DFT results

1. Rh5CoAl4 (P4/mmm): PBEsol+DMFT largest persistent d-electron local moment in the paramagnet 1.911 μ_B, largest instantaneous d-shell moment m_inst 2.041 μ_B
2. Ir3Ni (P4/mmm), (110) surface, 7.6 Å film: PBEsol vacuum work function 5.54 eV
3. Hf2TaNi (P4/mmm), (110) surface, 13.2 Å film: r²SCAN+rVV10 E_surf 2.26 J m-2
4. Bi2MnNiO6 (P21/c), Sn substituting for Bi, 1 in 8: PBEsol ΔE_sub 0.00 eV
5. monoclinic Hf1 Nb2 S8 Sn1 (P2/m), neutral antisite Sn on the S sublattice (next to 1 Nb and 2 Sn), vs. pure elements, 24 atoms/cell: PET-OMat-S (machine-learned potential) (remark: doubtful: it includes the strain energy of another functional's geometry) E_f 1.20 eV
6. tetragonal As2 Hf1 Ni7 (I4/mmm), (100) slab, film 3.7 angstroms in thickness: PBEsol+DMFT largest persistent d-electron local moment in the paramagnet 0.099 μ_B, largest instantaneous d-shell moment m_inst 1.020 μ_B, quasiparticle mass enhancement 1.371
7. tetragonal B1 Bi2 Sc4 (I4/mmm), (001) slab, film 7.5 angstroms in thickness: HISS+SOC theoretical energy band gap 0.00 eV
8. Mg2Ga2S2Se3, Cl substituting for S in a sheet, 12.5% Cl: r²SCAN thickness between the outermost atoms 12.47 Å, mean separation between the doped site and its nearest neighbour (NN) 2.579 Å, relative change in area per atom 1.020 %
9. Au3Sb2 (Ibam): r²SCAN unit-cell parameter a 6.695 Å, b 11.42 Å, c-axis length 5.895 Å, D_calc 12.29 g/cc, average nearest-neighbour interatomic distance 2.757 Å, min. internuclear distance 2.725 Å
10. As1 P1, Pb replacing As in a sheet, site fraction 1/16: r²SCAN unit-cell parameter a 3.446 Å, b 5.936 Å, thickness between the outermost atoms 2.026 Å, mean distance between the dopant and its 3 nearest neighbours 2.812 Å, relative change in area per atom 0.490 %
11. tetragonal La1 Sb2 (P4/nmm), (100) slab, film 9.0 angstroms in thickness: LDA D(E) averaged from about 0.2 eV below to about 0.2 eV above E_F 0.320 states/eV per atom
12. monoclinic As4 Ga6 P1 Sb1 (Cm): r²SCAN unit-cell parameter a 14.99 Å, b 4.026 Å, c-axis length 9.622 Å
13. orthorhombic C2 Ge1 Si3 (Cmc2_1): r²SCAN cell volume per atom 13.2 A^3/atom
14. Mo2 Ti1, thin (110)-oriented layer, ≈11 Å thick, Ti → Ta substitution at the outermost Ti sites: PBEsol average nearest-neighbour interatomic distance 2.654 Å, thickness between the outermost atoms 8.745 Å, distance from a substituent to the closest unsubstituted atom of the slab 2.704 Å
15. Ga2AsSb (Cm), Zn substituting for Ga (site 4 of 8), 1 in 24: PBEsol ΔE_sub 0.38 eV
16. Mg2Sc2Pd3Pt9 (I4/mmm): r²SCAN theoretical energy band gap 0.00 eV